Calculated properties

| formula | case | functional | remark | NQCC C_Q for ¹⁷O [MHz] |
|---|---|---|---|---|
| low-density amorphous structure of InGaZnO4 at 5.24 grams per cubic centimetre | O atom (bonded to 3 In and 1 Zn; 3.90 Å from the defect) at an O vacancy (charge +2; the missing O was bonded to 2 In, 1 Ga and 1 Zn; nearest metals Zn at 1.9 Å, Ga at 2.0 Å, In at 2.3 Å, In at 3.1 Å and In at 3.6 Å) | HSE06 on r²SCAN geometries | such values missed their lab check; a learned potential made the glass; includes a lasting rearrangement of the glass | 2.49 |